Calculated properties

1. LaOAt (P4/nmm), freestanding sheet, 1 ML: LAK electron affinity 2.5 eV